DFT results

formula, space group, system, functional, remark, result, expt.
Pt₅O₈, F-43m, -, r2SCAN meta-GGA, -, computed minimum direct energy gap 0.397 eV, -
TaPtNi₂Al₄, R3m, -, r2SCAN meta-GGA, -, average volume per atom 14.3 A^3/atom, -
CrRuIr₂, P4/mmm, -, SCAN, doubtful, average volume per atom 13.2 A^3/atom, -
C₁₀H₁₆N₂O₃S₄, C2/c, -, HSE06+D3(BJ), -, ΔHf -0.21 eV/atom, -
Pd₂Pt₄Ge₃, Amm2, "[010] axis strained by +2%, remaining dimensions unchanged", PET-OMat-S (machine-learned potential), -, "energy relative to the unstrained structure 4.034 meV atom⁻¹; σ (uniaxial, tension positive) 3.996 GPa", -
alpha′-Ag₃In, -, -, PET-OMAD-S (machine-learned potential), without LO-TO splitting, highest optical phonon frequency at Γ 157 cm⁻¹, -
2H delafossite AgAlO₂, -, +2.4% shear deformation between [11-20] and [1-100], HSE06 hybrid DFT, -, average nearest-neighbor distance ⟨dNN⟩ 1.954 Å; min. Al–1NN distance 1.905 Å; maximum first-shell Al–neighbour separation r_max 1.938 Å, -
MgYCu2, P63/mmc, at 20 GPa, GGA-PBEsol, -, average volume per atom 15.1 A^3/atom, -
Pb₃Cd₂Se₅, R-3m, +1% uniaxial strain parallel to [11-20], r2SCAN meta-GGA, -, average volume per atom 26.8 A^3/atom, -
RbClF, I4/mmm, -, r2SCAN meta-GGA, -, me* 1.78 m_0, -
Ru₂Co₃Si₁₀, R-3m, -, r2SCAN meta-GGA, -, ΔHf -0.35 eV/atom, -
TlCuSe, P63/mmc, -, r2SCAN meta-GGA, doubtful: two programs disagree under PBEsol, c 9.731 Å, -
Ba₂NiAg₃Si₂, P3m1, lattice parameters set to Ba₂NiCu₃Si₂ values, GGA-PBEsol, -, incompressibility 101 GPa, -
C10Cl4N4S4, P21/c, -, HSE06+D3(BJ), -, computed minimum direct energy gap 2.446 eV, -
D022 NbPd₃, I4/mmm, "(110) biaxial strain, ε = +3%", r2SCAN meta-GGA, -, D(E) averaged from about 0.2 eV below to about 0.2 eV above EF 0.471 states/eV per atom; Fermi-surface average of vF 4.638 10⁵ m/s; energy relative to the unstrained structure 31.23 meV atom⁻¹; direction-averaged in-plane stress σip (positive for tension) 10.61 GPa, -
2H-MoTe₂, -, +3% shear deformation between [11-20] and [0001], rVV10, -, energy relative to the unstrained structure 1.185 meV atom⁻¹; shear stress 0.455 GPa, -
monoclinic benzene (C6H6), P21/c, "+3% biaxial strain in the (001) plane, other dimensions held", HSE06+D3, -, average nearest-neighbor distance ⟨dNN⟩ 1.084 Å; min. C–1NN distance 1.083 Å; maximum first-shell C–neighbour separation r_max 1.084 Å, -
SnO, Pmn2₁, +3.6% shear deformation between [001] and [010], HSE06+D3(BJ), -, computed electronic band gap 2.05 eV, "unstrained SnO (P4/nmm): band gap 0.7 eV (indirect, optical absorption)"
KIn₆, Pm-3m, -, HSE06 hybrid DFT, -, ΔHf 0.16 eV/atom, -
Ti₄ZnRh, P4/nmm, external pressure of 8 GPa, r2SCAN meta-GGA, -, unit-cell edge length a 3.007 Å; c 19.80 Å; density ρ 6.675 g/cm^3; average nearest-neighbor distance ⟨dNN⟩ 2.666 Å; min. Rh–1NN distance 2.644 Å; maximum first-shell Rh–neighbour separation r_max 2.644 Å, -
CoAu₂SnIn, P3m1, "spin-polarized, FM", GGA-PBEsol, -, unit-cell edge length a 4.463 Å; c 5.431 Å; density ρ 12.16 g/cm^3; average nearest-neighbor distance ⟨dNN⟩ 2.662 Å, -
anti-ThCr2Si2-type Gd₂BiO₂, -, +4.5% shear deformation between [100] and [001], GGA-PBEsol, -, computed electronic band gap 0.00 eV, -
AuCu3-type GdSn₃, -, -, r2SCAN meta-GGA, not the ground state; doubtful, spin polarization near the Fermi level -6.18 %, -
SrSnSe₂, P4/mmm, -, GGA-PBEsol, without LO-TO splitting, highest optical phonon frequency at Γ 172 cm⁻¹, -
Y4Li2InGa, R-3m, on the lattice of Y4Ag2InGa, DFT-LDA, -, D(E) averaged from about 0.2 eV below to about 0.2 eV above EF 0.811 states/eV per atom, -
Ce4Pt3Au, Pmm2, -, HSE06 hybrid DFT, -, computed electronic band gap 0.00 eV, -
SnGeSc₄S₈, R3m, -, HSE06 hybrid DFT, -, computed electronic band gap 1.56 eV, -
Mg₃HgTeSe₃, Ima2, -, GGA-PBEsol, -, ΔHf -0.86 eV/atom, -
Cu3TaS3Te, R3m, -, GGA-PBEsol, -, average volume per atom 21.2 A^3/atom, -
Hf₂TiCrN₄, Cmmm, -, SOGGA11, -, D(E) averaged from about 0.4 eV below to about 0.4 eV above EF 0.570 states/eV per atom; spin polarization near the Fermi level -0.15 %; max. atomic spin moment ms 1.796 μB, -
LaNi, Cmcm, -, r2SCAN meta-GGA, -, average volume per atom 22.7 A^3/atom, -
Ag₄CuAl₃, P2/m, -, GGA-PBEsol, -, average volume per atom 15.5 A^3/atom, -